Computed values

1. gas-phase reaction Rh(EtCp)(cod) → RhH(cod) + cyclo[C(CHCH3)CHCHCHCH], cod: 1,5-cyclooctadiene: PBE0-D3(BJ) (remark: not checked against measurements) reaction enthalpy at 298 K 320.5 kJ/mol, reaction entropy at 298 K and 1 bar 206 J/(mol K)
2. single gas-phase pair of neutral Te atoms, lowest electronic state found, head-on collision, by centre-of-mass energy: scalar-relativistic LDA (remark: not checked against measurements) distance of closest approach (at 1000 eV) 0.741 Å, distance of closest approach (at 3000 eV) 0.533 Å
3. orthorhombic TaPd2 in Immm, r2SCAN structure, axes a < b < c: LAK mean Fermi velocity 6.06 ×10⁵ m/s
4. amorphous organosilica (SiCOH) with a quarter of its siloxane linkages replaced by Si-CH2-Si (represented by Si32C16O48H32), reaction Si-C + HF → Si-F + H-C of one molecule with one Si-C bond, at one 1.86 Å bond picked as typical, with the attacked Si bonded to 2 O and 2 C, and the leaving C to 2 H and 2 Si at angles of 108°, 110° and 118° to the bond: r2SCAN+rVV10 (remark: the glass is a bond-switching model) zero-point correction to the energy of the molecule beside the bond before it reacts (relative to the free gas and the empty glass) 0.07 eV, zero-point correction to the transition-state energy (relative to the free gas and the empty glass) -0.03 eV, zero-point correction to the reaction energy (from the free gas and the empty glass) 0.12 eV
5. amorphous InGaZnO4 (cooled at 3 K/ps), In atom (neighbours O at 2.13, 2.13, 2.22 and 2.28 Å; H at 1.77 Å; nearest metal Zn at 3.19 Å; 1.77 Å from the defect) at an O vacancy holding one H (charge -1; as H on metal; the missing O was bonded to 1 In, 1 Ga and 2 Zn; nearest metals Ga at 1.7 Å, Zn at 1.9 Å, In at 2.4 Å, Zn at 2.5 Å and Ga at 3.5 Å): r2SCAN (remark: such values missed their lab check, which had only other elements; a learned potential made the glass; it may ionize in a larger cell; metals trap two of the electrons, and in HSE06 such forms are almost never as stable as charge +1) quadrupole coupling C_Q of ¹¹⁵In 313 MHz, field-gradient asymmetry η 0.22
6. gas-phase dissociative electron attachment e⁻ + SiHMe → SiMe + H⁻: PBE0-D3(BJ)//ωB97X-D3(BJ) (remark: not checked against measurements) thermochemical threshold energy at 0 K 2.47 eV
7. splitting of adsorbed cyclo[CH(SiCl)CHCHCHCH] into adsorbed Cp and adsorbed SiCl on the Co/Si-terminated (110) facet of CoSi2: harmonic transition-state theory on RPBE//rev-vdW-DF2 log10 of the forward rate constant in s⁻¹ (200 °C) 7.2, log10 of the forward rate constant in s⁻¹ (300 °C) 8.4, log10 of the forward rate constant in s⁻¹ (400 °C) 9.3, log10 of the backward rate constant in s⁻¹ (300 °C, per site at unit coverages) 3.5
8. gaseous Mo(NMe2)4, name: tetrakis(dimethylamido)molybdenum: ωB97M-V without VV10//ωB97X-D3(BJ) (remark: not checked against measurements) mean static electronic polarizability 28.5 Å³